DFT results

LDA run on trigonal Mg₄Nb₂O₉ (P3̄c1, no. 165) (remark: of the electrons alone, at long wavelengths) finished: refractive index n = 2.02, birefringence Δn = 0.0227